Computed values

Calculations on B in an interstitial position in Al<sub>4</sub>Sb<sub>3</sub>As (P-43m) (ordered phase of the alloy) with r²SCAN+rVV10 with HSE06 band edges (remark: a lower state may be missing) yield a highest stable charge q of 1 e and a lowest stable defect charge state of -1 e.